Computed values

Q: What does r2SCAN+rVV10 give for the reaction Ta-O + H2S → Ta-SH + H-O of one molecule with one Ta-O bond in vitreous Ta2O5 (unreacted molecule beside one Ta–O bond (1.84 Å, chosen for a low saddle-point energy), Ta under attack 6-fold coordinated by O, leaving O 2-fold by Ta at 141° to the bond) (remark: a learned potential made the glass; other bonds change too)?
A: The internuclear distance r between the attacked tantalum and the leaving oxygen is 1.85 Å, the internuclear distance r between the attacked tantalum and the sulfur of the attacking molecule is 3.82 Å, the separation between the incoming molecule's S and the transferred H is 1.34 Å and the internuclear distance r from the migrating H to the leaving-group O is 3.83 Å.